DFT results

Within r2SCAN+rVV10, the reaction Ge-S + H2O → Ge-OH + H-S of one molecule with one Ge-S bond in a-GeS2 (transition state for attack on a representative 2.23 Å Ge–S bond, attacked Ge coordinated by 4 S, leaving S by 2 Ge at 109° to that bond) (remark: a learned potential made the glass) is found to have a Ge(attacked)–S(leaving) distance of 3.05 Å, a Ge(attacked)–O(molecule) distance of 1.94 Å, a d(O_molecule–H_transferred) of 1.06 Å and a S···H distance (leaving atom to transferred atom) of 1.83 Å.